First-principles data

[DFT-PBE] AlGaNAs (space group P3m1) (remark: doubtful): D(E) averaged from about 0.2 eV below to about 0.2 eV above E_F = 0.143 states/eV per atom
[SevenNet-0 (machine-learned potential)] ZnMg2Ge (space group Cmcm) (remark: doubtful: it relaxed to a cell whose proportions differ from the given one's by over 8%): ΔH_f = -0.12 eV atom⁻¹
[GW (G₀W₀@PBE)] Cs2BaSnI6 (space group P4/m): calculated lowest direct bandgap = 2.723 eV
[GFN1-xTB (tight binding)] SnGe (space group P63mc): relative total energy (P2/c phase taken as zero) = 138.6 meV atom⁻¹
[DFT-HSE06] ordered CdS0.5Se0.25Te0.25 (space group P4mm): calculated bandgap energy = 0.00 eV
[DFT-PBEsol] GeO2 (space group C2221): lowest optical phonon frequency at Γ (imaginary shown as negative) = -65.22 1/cm
[r2SCAN+D3(BJ)] HfWS4 (space group P-3m1), with the lattice vectors of WMoS4: D(E) averaged from about 0.4 eV below to about 0.4 eV above E_F = 0.112 states/eV per atom
[PET-OMAD-S (machine-learned potential)] Sn6S5Se (space group P-3m1): incompressibility = 60 GPa
[DFT-PBE] Al3Mn4Nd2 (space group Cmce): volume per atom = 18.5 Å³ per atom
[DFT-r2SCAN] zinc-blende WN (remark: doubtful: it includes the strain energy of another functional's geometry): relative total energy (P63mc phase taken as zero) = 445.7 meV atom⁻¹
[rVV10] Mo3PtTe8 (space group Pmm2), ε_biax = +0.75% in the (010) plane: volume per atom = 27.1 Å³ per atom
[DFT-PBE] ZnCdW2O8 (space group P2), -0.8% uniaxial strain along [100] (remark: doubtful): CBM effective mass = 1.72 m_e
[PBE+D3(BJ)] CaSe2 (space group I4/mmm), +3% uniaxial strain along [001], other dimensions held (remark: doubtful: the gap is so narrow that the bands may be crossed or inverted): calculated lowest direct bandgap = 0.426 eV
[PET-OMAD-S+D3(BJ) (machine-learned potential)] MoSSe (space group P-6m2), P = 2 GPa: lowest optical phonon frequency at Γ (imaginary shown as negative) = 42.21 1/cm
[WC] GaIr4Ta2Sr2 (space group C2/m): D(E) averaged from about 0.2 eV below to about 0.2 eV above E_F = 0.507 states/eV per atom
[HSE06@PBE] ordered GeHf0.5Zr0.5O3 (space group P4mm): calculated bandgap energy = 2.45 eV